Calculated properties

LC-ωPBE-D3(BJ)/SMD//B3LYP-D4 run on Si-H bond oxidation by HO2⁻ in water (Si cluster model SiH(SiH3)2-H), 1 M etchant solution, multistep oxidation mechanism, no additional H₂O modeled explicitly (remark: this method missed its lab check; the change with temperature is unreliable; with so few waters the barrier may be far off) finished: per-bond log10 TST rate (rate in s⁻¹) for 1 M etchant at T = 80 °C = 0.2
ωB97M-V/SMD//B3LYP-D4 run on the first transition state in the aqueous oxidation of the Si-Si bond of Si(OH)3-SiF3 (a cluster model of silicon) by peracetic acid, 3 further explicit waters, etchant at 1 mol/L, multistep oxidation; at this point: Si-O forms and H transfer finished: Wiberg bond index of the Si–Si bond to the leaving group = 0.80, q_IAO(central Si) = 1.51 e, IAO charge q(Si) of the leaving atom = 1.54 e
r2SCAN meta-GGA run on reconstructed variant of F-bearing amorphous Al2O3, recoil ejection of AlF from the surface, outward normal recoil on the AlF moiety as a whole, bridging ligands shared with neighbours included, surface coordination 3 Al-O/1 F-Al, Al 2.74 Å down from the highest atom, 1.11 nm² surface cell, 0 K (remark: a learned potential made the glass) finished: mean length of its Al-O bonds to the surface before the kick = 1.76 Å, F–Al internuclear separation for the bond holding it to the surface before the recoil is applied = 1.93 Å, r(Al–F) within the group, before the kick = 1.82 Å, net Bader charge on the group before the kick = 1.60 e, Bader charge on the kicked Al atom before the kick = 2.49 e, average Bader charge on the bonded Al neighbours prior to recoil = 2.53 e
CCSD(T) with measured sublimation enthalpies and rev-vdW-DF2's formation energy of the solid run on reaction TiCpCl3(g) + 7 SiH2I2(g) → TiSi2(s) + CpH(g) + 7/2 SiI4(g) + 3/2 SiCl2(g) + 13/2 H2(g) finished: reaction enthalpy ΔH at T = 298 K = 2.40 eV
r²SCAN molecular dynamics run on Si(111):H (one H per top Si atom) after exchange of 7.8 H per nm² for F, one impact of a neutral 25 eV Ar atom, 0° incidence (along the normal), aimed 0.1 Å from the top Si atom, passing an F 1.6 Å above the top at 0.10 Å and an Si at the top at 0.10 Å, slab temperature 0 K, depths from the uppermost host atom, positive into the slab (remark: one trajectory, not a mean) finished: projectile kinetic energy at 91.9 fs = 0.48 eV, projectile kinetic energy at 132.7 fs = 0.42 eV, projectile kinetic energy at 174.7 fs = 0.38 eV, projectile kinetic energy at 216.7 fs = 0.42 eV, projectile kinetic energy at 258.7 fs = 0.45 eV, projectile kinetic energy at 300.7 fs = 0.45 eV
r2SCAN meta-GGA run on tetragonal (P42/nmc) HfO2 with Al on 6.25% of the cation sites and Nb on 6.25% of the cation sites, clamped to the polar phase's (001) plane at +2% biaxial strain, in its own lowest orientation, one quasi-random Hf28Al2Nb2O64 cell (remark: the same calculation in r2SCAN+rVV10 missed its lab check; the tetragonal cell is distorted, and is tetragonal only on average) finished: energy relative to the monoclinic film = 89.5 meV per formula unit
rev-vdW-DF2//r²SCAN+rVV10 run on GaN(10-10) with each surface Ga terminated by one F and each surface N by one H, etch step *GaF + HF(g) → *GaF-F + H (on 1 N) (HF splitting its H-F bond), computational cell spanning 0.99 nm² in the surface plane (remark: not checked against measurements; a higher saddle may lie on the way; the saddle covers only a later part of the step) finished: E_act (adsorbed reactants → TS) = 1.83 eV, transition state energy E_TS referenced to the free reactants = 1.31 eV
optB88-vdW//rev-vdW-DF2 run on elementary reaction SiClN(CH3)2* → N(CH3)2* + SiCl* on the Sc–Si termination of ScSi(010) (indices for a cell with c < a < b) (remark: not checked against measurements; a bond is so stretched that an adsorbate may be little more than its pieces) finished: ΔE_rxn (species adsorbed separately) = -0.91 eV
PBEsol on HSE06 geometries run on 4H-SiC (space group P63mc), Al on Si's site next to B on Si's site, 4H polytype, charge -1, spin 1/2, on the hexagonal site of Si and the quasi-cubic site of Si, about Cs symmetry, nucleus: Si with 4 C at 1.85 to 1.90 Å, 1.86 Å from the atom with the most spin, mean of 2 alike (remark: the isotropic part lacks core polarization) finished: A_iso(²⁹Si) = 19.3 MHz, anisotropic part b of the silicon-29 hyperfine interaction (where A∥ = a + 2b) = 0.17 MHz
r2SCAN meta-GGA run on amorphous In-Ga-Zn-O (In:Ga:Zn = 5:1:6), O atom (bonded to 3 In and 1 Zn; 3.49 Å from the defect) at interstitial H (charge -1; as a hydroxyl; nearest metals Zn at 2.2 Å, Zn at 2.4 Å, In at 2.5 Å, Zn at 2.7 Å and In at 2.7 Å) (remark: not checked against measurements; a learned potential made the glass; it may ionize in a larger cell; metals trap two of the electrons, and in HSE06 such forms are almost never as stable as charge +1; without the cell's charged background, about 0.2 eV higher per unit of positive charge; with the core hole its sign may differ) finished: O 1s binding energy shift without final-state effects, relative to the O average in the defect-free film = 0.12 eV, initial-state ΔBE(O 1s) vs. the same atom without the defect = 0.07 eV
LAK with a full core hole on r²SCAN geometries run on amorphous In-Ga-Zn oxide (In:Ga:Zn = 2:1:1), O atom (neighbours In at 2.07 Å (which has 5 O), In at 2.13 Å (6 O), In at 2.24 Å (6 O), In at 2.29 Å (5 O)), defect-free, quenched sample 5, 1 eV broadening, energy scale calibrated to ZnO's measured peak (remark: such values missed their lab check; a learned potential made the glass) finished: photon energy at which the O K-edge absorption cross section first reaches 0.25 Mb = 531.56 eV, O K-edge XAS centroid (528–548 eV) = 538.39 eV, O K-edge XAS peak position (1st of 2 peaks) = 533.0 eV, energy of the 2nd of 2 maxima in the oxygen K-edge X-ray absorption spectrum = 538.6 eV
HSE06 hybrid DFT run on B1 PbS, Rh replacing Pb (RhPb) (remark: a further charge may be stable; this method missed its lab check) finished: maximum stable charge state = 1 e
ωB97X-D3(BJ) run on the gas-phase protolysis GaH2(CH3) + H2 → GaH3 + CH4 finished: distance between the Ga and C atoms of the reacting bond in the first reactant = 1.96 Å, Mayer bond order (MBO) of the reactive Ga–C bond in the first reactant = 1.04, Hirshfeld charge q_Ga in reactant 1 = 0.43 e, H-H bond length (reacting bond, second reactant) = 0.76 Å, order of the reacting hydrogen-hydrogen bond in the second reactant from Mayer analysis = 1.00
r²SCAN-D4/SMD//B3LYP-D4 with no outer waters and a literature proton hydration energy run on single-electron reduction [VOF3(HF)(H2O)] → [VF4(OH)(H2O)]⁻ in aqueous solution (remark: the same calculation in ωB97M-V/SMD missed its lab check; the method's mean absolute error on like measurements is 0.26 V) finished: E° vs SHE = 0.70 V
DLPNO-CCSD(T)/CBS//B3LYP-D4 plus ωB97M-V/SMD solvation run on the aqueous cleavage of the Si-Si bond of SiH3-SiH3 (a cluster model of silicon) by HF2⁻, 2 further explicit waters, etchant at 1 mol/L, associative path (remark: this method missed its lab check) finished: Gibbs energy of activation at 25 °C taken as the largest increase from the reactants or any preceding minimum = 107.2 kJ/mol, per-bond log10 TST rate (rate in s⁻¹) for 1 M etchant at T = 25 °C = -6.0
rev-vdW-DF2 run on the reaction Rh(C2H4)2(acac)* → Rh(C2H4)2* + acac* on Rh(211) precovered with 5.6 Al per nm², 1.78 nm² cell, acac: acetylacetonate finished: transition-state Rh–O bond length for the bond being broken = 2.61 Å, transition-state imaginary-mode wavenumber with immobile slab atoms, sign dropped = 45 1/cm, q_ads(TS), net Bader charge = -1.60 e, zero-point energy correction to the forward activation energy = -0.07 eV